Q: What does PBEsol give for CoCuAl3 (R3m)?
A: The density of states within about 0.4 eV of the Fermi level is 0.715 states/eV per atom, the spin polarisation near the Fermi level is -29.17 % and the largest spin moment on one atom is 0.896 μB.